amorphous In-Zn oxide (In:Zn = 1:1), O atom (neighbours Zn at 1.85 Å (which has 3 O), In at 2.09 Å (5 O), Zn at 2.10 Å (4 O), Zn at 2.22 Å (4 O); 2.76 Å from the defect) at an O vacancy (charge 0; the missing O was bonded to 2 In and 3 Zn; nearest metals Zn at 1.7 Å, In at 2.0 Å, Zn at 2.2 Å, Zn at 2.6 Å and In at 2.6 Å) by r2SCAN with a full core hole (remark: such values missed their lab check; a learned potential made the glass) -> O K-edge onset energy relative to that of the same atom in the defect-free cell 0.02 eV, ΔE_centroid (O K-edge XAS, relative to the same atom without the defect) -0.12 eV
low-density a-InGaZnO4 (ρ = 4.75 g/cm³), O atom (neighbours Ga at 1.79 Å (which has 4 O), In at 2.09 Å (5 O), In at 2.21 Å (4 O); 2.82 Å from the defect) at an O vacancy (charge 0; the missing O was bonded to 1 In, 1 Ga and 1 Zn; nearest metals In at 1.5 Å, Zn at 1.7 Å, Ga at 2.7 Å, Zn at 2.9 Å and Zn at 3.5 Å) by LAK with a full core hole on r2SCAN geometries (remark: such values missed their lab check; a learned potential made the glass; includes a lasting rearrangement of the glass) -> O K-edge onset energy relative to that of the same atom in the defect-free cell -0.44 eV, ΔE_centroid (O K-edge XAS, relative to the same atom without the defect) -0.04 eV
amorphous phase of In-Ga-Zn-O with 1:1:4 cation stoichiometry, O atom (neighbours Zn at 2.01 Å (which has 4 O), Zn at 2.02 Å (4 O), Zn at 2.05 Å (4 O), Zn at 2.07 Å (4 O); 1.93 Å from the defect) at an O vacancy (charge +2; the missing O was bonded to 4 Zn; nearest metals Zn at 2.0 Å, Zn at 2.1 Å, Zn at 2.2 Å, Zn at 2.8 Å and Zn at 3.3 Å) by r2SCAN with half a core hole (remark: such values missed their lab check; a learned potential made the glass) -> O K-edge onset energy relative to that of the same atom in the defect-free cell -0.24 eV, ΔE_centroid (O K-edge XAS, relative to the same atom without the defect) 0.02 eV
amorphous phase of In-Ga-Zn-O with 2:1:2 cation stoichiometry, O atom (of those within 4 Å) whose 1s level changes most at an O vacancy (charge 0) by r2SCAN with half a core hole (remark: such values missed their lab check; a learned potential made the glass; some sites may ionize in a larger cell) -> O K-edge onset shift relative to the same atom without the defect, averaged over 16 sites -0.37 eV, O K-edge absorption onset shift relative to the same atom without the defect, minimum over 16 sites -1.46 eV, edge-onset shift ΔE in the O K-edge absorption spectrum versus the same atom in the defect-free host, highest of 16 sites 0.42 eV, 1σ width of the distribution of O K-edge absorption onset shifts over 16 sites 0.43 eV, E_onset(defect) − E_onset(defect-free) for the O K edge of the same atom, averaged over the 4 sites bound to 2 Ga and 1 Zn -0.35 eV, E_onset(defect) − E_onset(defect-free) for the O K edge of the same atom, averaged over the 4 sites bound to 2 In and 2 Zn -0.10 eV
In2O3 in the amorphous phase, O atom (of a hydroxyl; neighbours In at 2.23 Å (which has 6 O), In at 2.32 Å (6 O), In at 2.33 Å (6 O); H at 0.970 Å; 0.97 Å from the defect) at interstitial H (charge +1; as a hydroxyl; nearest metals In at 2.5 Å, In at 2.6 Å, In at 2.7 Å, In at 2.8 Å and In at 3.0 Å) by r2SCAN with half a core hole (remark: such values missed their lab check; a learned potential made the glass) -> O K-edge onset energy relative to that of the same atom in the defect-free cell 2.33 eV, ΔE_centroid (O K-edge XAS, relative to the same atom without the defect) 1.31 eV
amorphous In-Ga-Zn oxide (In:Ga:Zn = 1:1:2), O atom (neighbours Zn at 1.95 Å (which has 5 O), Zn at 1.96 Å (4 O), Zn at 2.07 Å (4 O), In at 2.20 Å (4 O); 3.38 Å from the defect) at an O vacancy (charge 0; the missing O was bonded to 2 In and 2 Zn; nearest metals Zn at 1.7 Å, In at 1.7 Å, In at 2.3 Å, Zn at 3.0 Å and Ga at 3.5 Å) by r2SCAN with a full core hole (remark: such values missed their lab check; a learned potential made the glass; the structure isn't a minimum in HSE06) -> O K-edge onset energy relative to that of the same atom in the defect-free cell -0.02 eV, ΔE_centroid (O K-edge XAS, relative to the same atom without the defect) 0.13 eV
indium gallium oxide (amorphous, 3 In per 1 Ga), O atom (of a hydroxyl; neighbours Ga at 1.93 Å (which has 4 O), In at 2.23 Å (6 O); H at 0.980 Å; 0.98 Å from the defect) at interstitial H (charge +1; as a hydroxyl; nearest metals Ga at 2.5 Å, In at 2.7 Å, Ga at 2.9 Å, Ga at 3.2 Å and In at 3.2 Å) by r2SCAN with half a core hole (remark: such values missed their lab check; a learned potential made the glass) -> O K-edge onset energy relative to that of the same atom in the defect-free cell 2.24 eV, ΔE_centroid (O K-edge XAS, relative to the same atom without the defect) 1.35 eV
amorphous phase of In-Ga-Zn-O with 4:1:1 cation stoichiometry, O atom (neighbours In at 2.14 Å (which has 5 O), In at 2.18 Å (5 O), In at 2.22 Å (4 O), In at 2.23 Å (5 O); 2.48 Å from the defect) at an O vacancy (charge 0; the missing O was bonded to 3 In; nearest metals In at 1.5 Å, In at 1.9 Å, In at 2.9 Å, In at 3.5 Å and In at 3.7 Å) by r2SCAN with a full core hole (remark: such values missed their lab check; a learned potential made the glass; the structure isn't a minimum in HSE06) -> O K-edge onset energy relative to that of the same atom in the defect-free cell -0.39 eV, ΔE_centroid (O K-edge XAS, relative to the same atom without the defect) -0.23 eV
amorphous phase of In-Ga-Zn-O with 3:1:1 cation stoichiometry, O atom (of a hydroxyl; neighbours In at 2.14 Å (which has 6 O), In at 2.34 Å (6 O), In at 2.43 Å (5 O); H at 0.969 Å; 0.97 Å from the defect) at interstitial H (charge +1; as a hydroxyl; nearest metals In at 2.5 Å, In at 2.8 Å, In at 2.9 Å, In at 3.1 Å and In at 3.1 Å) by LAK with a full core hole on r2SCAN geometries (remark: such values missed their lab check; a learned potential made the glass) -> O K-edge onset energy relative to that of the same atom in the defect-free cell 2.43 eV, ΔE_centroid (O K-edge XAS, relative to the same atom without the defect) 0.94 eV
amorphous phase of In-Ga-Zn-O with 5:1:6 cation stoichiometry, O atom (neighbours Zn at 1.94 Å (which has 3 O), In at 2.09 Å (6 O), In at 2.16 Å (6 O); 3.1 Å from the defect) at an O vacancy (charge 0; the missing O was bonded to 1 In, 1 Ga and 1 Zn; nearest metals Zn at 1.5 Å, Ga at 1.7 Å, In at 2.7 Å, Zn at 3.2 Å and Zn at 3.4 Å) by LAK with a full core hole on r2SCAN geometries (remark: such values missed their lab check; a learned potential made the glass; it may ionize in a larger cell) -> O K-edge onset energy relative to that of the same atom in the defect-free cell -0.26 eV, ΔE_centroid (O K-edge XAS, relative to the same atom without the defect) 0.12 eV
amorphous phase of In-Ga-Zn-O with 5:1:3 cation stoichiometry, O atom (of a hydroxyl; neighbours In at 2.19 Å (which has 6 O), In at 2.21 Å (6 O), In at 2.44 Å (6 O); H at 0.966 Å; 0.97 Å from the defect) at interstitial H (charge +1; as a hydroxyl; nearest metals Zn at 2.3 Å, In at 2.6 Å, In at 2.7 Å, In at 2.7 Å and Zn at 3.0 Å) by r2SCAN with half a core hole (remark: such values missed their lab check; a learned potential made the glass) -> O K-edge onset energy relative to that of the same atom in the defect-free cell 2.30 eV, ΔE_centroid (O K-edge XAS, relative to the same atom without the defect) 1.46 eV
indium zinc oxide (amorphous, 1 In per 3 Zn), O atom (neighbours Zn at 1.93 Å (which has 4 O), Zn at 1.98 Å (4 O), Zn at 2.05 Å (4 O), In at 2.22 Å (6 O); 2.14 Å from the defect) at an O vacancy (charge +2; the missing O was bonded to 3 In and 1 Zn; nearest metals Zn at 1.7 Å, In at 2.6 Å, In at 2.7 Å, In at 2.8 Å and Zn at 3.2 Å) by r2SCAN with half a core hole (remark: such values missed their lab check; a learned potential made the glass; includes a lasting rearrangement of the glass) -> O K-edge onset energy relative to that of the same atom in the defect-free cell -0.25 eV, ΔE_centroid (O K-edge XAS, relative to the same atom without the defect) 0.22 eV
amorphous phase of In-Ga-Zn-O with 1:2:1 cation stoichiometry, O atom (neighbours Ga at 1.89 Å (which has 4 O), In at 2.22 Å (5 O), In at 2.23 Å (5 O), In at 2.44 Å (6 O); 1.75 Å from the defect) at an O vacancy (charge +2; the missing O was bonded to 2 In and 1 Ga; nearest metals Ga at 2.0 Å, In at 2.0 Å, In at 2.9 Å, In at 3.4 Å and Ga at 3.5 Å) by LAK with a full core hole on r2SCAN geometries (remark: such values missed their lab check; a learned potential made the glass; includes a lasting rearrangement of the glass) -> O K-edge onset energy relative to that of the same atom in the defect-free cell -0.13 eV, ΔE_centroid (O K-edge XAS, relative to the same atom without the defect) -0.08 eV
amorphous In-Ga-Zn oxide (In:Ga:Zn = 1:3:2), O atom (neighbours Ga at 1.82 Å (which has 4 O), Ga at 1.83 Å (4 O), Zn at 2.06 Å (4 O); 3.9 Å from the defect) at an O vacancy (charge 0; the missing O was bonded to 1 In, 1 Ga and 1 Zn; nearest metals Zn at 1.7 Å, In at 2.0 Å, Ga at 2.6 Å, Zn at 3.2 Å and Ga at 3.6 Å) by r2SCAN with half a core hole (remark: such values missed their lab check; a learned potential made the glass) -> O K-edge onset energy relative to that of the same atom in the defect-free cell -0.14 eV, ΔE_centroid (O K-edge XAS, relative to the same atom without the defect) 0.18 eV
amorphous In-Ga-Zn oxide (In:Ga:Zn = 3:1:2), O atom (of a hydroxyl; neighbours Zn at 1.94 Å (which has 4 O), In at 2.13 Å (6 O), In at 2.31 Å (5 O); H at 1.046 Å; 1.05 Å from the defect) at interstitial H (charge +1; as a hydroxyl; nearest metals Zn at 2.3 Å, Zn at 2.4 Å, In at 2.6 Å, In at 2.6 Å and In at 2.8 Å) by LAK with a full core hole on r2SCAN geometries (remark: such values missed their lab check; a learned potential made the glass) -> O K-edge onset energy relative to that of the same atom in the defect-free cell 2.11 eV, ΔE_centroid (O K-edge XAS, relative to the same atom without the defect) 1.21 eV
amorphous phase of In-Ga-Zn-O with 2:2:1 cation stoichiometry, O atom (of a hydroxyl; neighbours Ga at 1.86 Å (which has 4 O), Ga at 1.92 Å (6 O); H at 0.996 Å; 1.0 Å from the defect) at interstitial H (charge +1; as a hydroxyl; nearest metals Ga at 2.3 Å, Ga at 2.4 Å, Ga at 2.6 Å, Zn at 2.7 Å and In at 2.7 Å) by r2SCAN with half a core hole (remark: such values missed their lab check; a learned potential made the glass) -> O K-edge onset energy relative to that of the same atom in the defect-free cell 2.52 eV, ΔE_centroid (O K-edge XAS, relative to the same atom without the defect) 1.75 eV
amorphous phase of In-Ga-Zn-O with 1:3:6 cation stoichiometry, O atom (of a hydroxyl; neighbours Zn at 1.94 Å (which has 4 O), Zn at 2.03 Å (5 O), Zn at 2.07 Å (4 O); H at 1.020 Å; 1.02 Å from the defect) at interstitial H (charge +1; as a hydroxyl; nearest metals Zn at 2.2 Å, Zn at 2.4 Å, Zn at 2.4 Å, Ga at 2.6 Å and Zn at 2.8 Å) by LAK with a full core hole on r2SCAN geometries (remark: such values missed their lab check; a learned potential made the glass; includes a lasting rearrangement of the glass) -> O K-edge onset energy relative to that of the same atom in the defect-free cell 2.16 eV, ΔE_centroid (O K-edge XAS, relative to the same atom without the defect) 1.13 eV
amorphous Ga2O3, O atom (of those within 4 Å) whose 1s level changes most at an O vacancy (charge 0) by r2SCAN with a full core hole (remark: such values missed their lab check; a learned potential made the glass; some sites include a lasting rearrangement of the glass) -> O K-edge onset shift relative to the same atom without the defect, averaged over 17 sites -0.38 eV, O K-edge absorption onset shift relative to the same atom without the defect, minimum over 17 sites -1.22 eV, edge-onset shift ΔE in the O K-edge absorption spectrum versus the same atom in the defect-free host, highest of 17 sites 0.51 eV, 1σ width of the distribution of O K-edge absorption onset shifts over 17 sites 0.46 eV, shift of the onset of the O K-edge absorption (relative to the same atom without the defect, mean over the 12 sites where it's bonded to 3 Ga) -0.28 eV, shift of the onset of the O K-edge absorption (relative to the same atom without the defect, mean over the 3 sites where it's bonded to 4 Ga) -0.27 eV